Calculated properties

Crystal & Space group & System & Method & Pd–B nearest-neighbour bond length for charge +2 [angstrom] & Pd–B nearest-neighbour bond length for charge +1 [angstrom] & Pd–B nearest-neighbour bond length for charge 0 [angstrom] & Pd–B nearest-neighbour bond length for charge -2 [angstrom] \\
\hline
B$_4$C & Cm, monoclinic & Pd interstitial & DFT (r2SCAN) & 1.96 & 1.96 & 2.00 & 1.96 \\